Calculated properties

Sm6Co2Sn [Immm] | PBE | length of lattice vector a 9.543 Å | lattice constant b 9.925 Å | c-axis lattice parameter 10.19 Å